When a surface Cu atom (bonded to 8 Cu, and to Si of the adsorbate; level with the adsorbate-free surface's top heavy atom; one of 2 alike) beside reacted Si2Cl6 (split into Cl5Si2 (on Cu) and Cl (on Cu)) on clean Cu(100) (at a coverage of 0.99/nm²) is calculated with PBEsol ΔSCF on r2SCAN+rVV10 geometries (remark: its lab check passed, but had no case like this; other products may be lower), the binding energy of the Cu 2p3/2 photoemission line (zero at the Fermi level, calibrated using one measured line) is 932.86 eV and the Cu 2p3/2 relative binding energy (substrate line set to zero) is 0.05 eV.